First-principles data

[HSE] LiZr3 (space group Pmmn): calculated Eg = 0.00 eV
[GGA-PBEsol] HgAgCsSe2 (space group I-4m2, no. 119): calculated Eg = 0.22 eV
[r²SCAN] Al3NPAs (space group Imm2, no. 44), P = 7.5 GPa: calculated Eg = 1.00 eV
[vdW-DF-cx] Ti3RuAg4 (space group P4/mmm): calculated Eg = 0.00 eV